Computed values

When Si: silicon with 3 B added and 2 Si removed, in charge state −1, structure 7babb9 is calculated with PBEsol, the energy relative to the starting structure is -1.05 eV.
We ran r²SCAN on HfO2: monoclinic HfO2 with 1 C and 4 H added, in charge state +2, structure df7f60 and found that its energy relative to the starting structure is -5.55 eV.